Calculated properties

crystal & space group & case & theory & remark & result \\
\hline
Mg₂BN₂Br & C2/c & under an applied pressure of 8 GPa & DFT-r2SCAN & - & static εr 9.2 \\
CaScCu₂Ga₂ & P-3m1 & - & DFT-PBEsol & - & lowest ω_opt(Γ) (< 0 if imaginary) 99.06 cm^-1 \\
CdZnS₂ & P3m1 & - & DFT-PBEsol & doubtful & static εr 9.4 \\
Ba₂Zn & Amm2 & at the lattice parameters of Ba₂Au & LAK & - & mean density of states in a window of roughly ±0.2 eV centred on EF 0.991 states/eV per atom; ⟨vF⟩ 2.658 10⁵ m/s \\
CsCl-type potassium hydride & Pm-3m & +1.2% (001) biaxial strain & DFT-HSE06 & - & calculated energy gap 3.12 eV \\
HfVAl₂ & P4/mmm & - & r2SCAN+SOC & - & mean density of states in a window of roughly ±0.2 eV centred on EF 0.587 states/eV per atom; ⟨vF⟩ 3.887 10⁵ m/s \\
Pb3Te4 & R-3m & - & r2SCAN+rVV10 & - & mass density 7.915 g cm⁻³; mean NN distance 3.131 Å; unit-cell edge length a 4.457 Å; lattice parameter c 41.41 Å; average Pb-site bond length (6 nearest neighbors) 3.190 Å \\
LuCuOS & R-3m & - & DFT-PBEsol & - & lowest ω_opt(Γ) (< 0 if imaginary) 80.07 cm^-1 \\
Ta2NbVS8 & Pmm2 & - & rVV10 & - & E_form -1.11 eV atom⁻¹ \\
MoPt2-type VPt₂ & - & -1% (001) biaxial strain & WC & - & mean density of states in a window of roughly ±0.2 eV centred on EF 0.671 states/eV per atom; ⟨vF⟩ 4.723 10⁵ m/s \\
LuTlSe2 & R-3m & - & optB88-vdW & - & volume 28.4 Å³/atom \\
LiPr₂Se₃H & Immm & - & DFT-HSE06 & - & total magnetic moment per atom 0.57 μB per atom \\
NiGaAl & F-43m & at the lattice parameters of CuGaAl & DFT-PBEsol & - & lowest ω_opt(Γ) (< 0 if imaginary) 187.5 cm^-1 \\
molybdenum monocarbide & Cmcm & under an applied pressure of 4 GPa & DFT-r2SCAN & without LO-TO splitting & highest optical phonon frequency at Γ 544 cm^-1 \\
Sn₃Ge₃Pb₄ & R3m & - & PET-OMat-S (machine-learned potential) & without LO-TO splitting & highest optical phonon frequency at Γ 193 cm^-1 \\
gray arsenic & - & -1% strain applied along the [11-20] axis & GAM & - & mean density of states in a window of roughly ±0.2 eV centred on EF 0.082 states/eV per atom \\
CsYTe2 & R3m & on the lattice of CsBiTe2 & DFT-r2SCAN & - & mean NN distance 3.324 Å; average Y-site bond length (6 nearest neighbors) 3.150 Å \\
Mn2IrIn & F-43m & - & DFT-HSE06 & not the ground state & elastic stiffness coefficient c44 101.7 GPa; maximum spin magnetic moment on a single atom 4.311 Bohr magnetons; Poisson's ratio (Hill) 0.369 \\
BaSrOsH₆ & F-43m & - & evGW@r2SCAN & - & calculated energy gap 4.07 eV \\
AlGeSi6 & R3 & on the lattice of SnGeSi6 & DFT-HSE06 & - & mean density of states in a window of roughly ±0.2 eV centred on EF 0.201 states/eV per atom \\
PtPbSeTe & Pmn2₁ & - & optB88-vdW & - & calculated energy gap 0.00 eV \\
Ga₂AlN₃ & P3m1 & - & DFT-PBEsol & without LO-TO splitting & highest optical phonon frequency at Γ 746 cm^-1 \\
BaHfN2 & P4/nmm & - & DFT-r2SCAN & - & E_form -1.58 eV atom⁻¹ \\
HfNbP & P-62m & - & PET-MAD-S 1.6 (machine-learned potential) & - & lowest ω_opt(Γ) (< 0 if imaginary) 71.50 cm^-1 \\
NiGe & P4/nmm & -1.5% biaxial strain in the (110) plane & rVV10 & - & lowest ω_opt(Γ) (< 0 if imaginary) 104.7 cm^-1 \\
Ta₃CrRu₄ & Im-3m & at the lattice parameters of V₃CrRu₄ & AM05 & - & mean density of states in a window of roughly ±0.2 eV centred on EF 0.669 states/eV per atom; degree of spin polarisation around EF 31.28 %; maximum spin magnetic moment on a single atom 2.625 Bohr magnetons \\
SnGeS₄ & I-4 & - & DFT-HSE06 & - & lowest ω_opt(Γ) (< 0 if imaginary) 83.74 cm^-1 \\
NaIn2Cl3 & C2/m & - & DFT-PBEsol & - & highest Gamma-point phonon wavenumber of the calculated cell 184.3 cm^-1 \\
LaYCo & Immm & - & AM05 & doubtful: the average over energy may be far from the value at the Fermi level itself, and can even change the other way & mean density of states in a window of roughly ±0.2 eV centred on EF 0.947 states/eV per atom \\
LaYInAl & Imm2 & - & r2SCAN+SOC & - & mean density of states in a window of roughly ±0.4 eV centred on EF 0.479 states/eV per atom \\
BeLi₂Br₄ & I-42m & - & DFT (LDA) & - & average ε∞ 2.946; mean long-wavelength refractive index 1.716; Δn (ne − no) 0.012 \\
Mg₅CdPt₄Au₂ & I4/mmm & under an applied pressure of 10 GPa & DFT-r2SCAN & - & lowest ω_opt(Γ) (< 0 if imaginary) 71.45 cm^-1 \\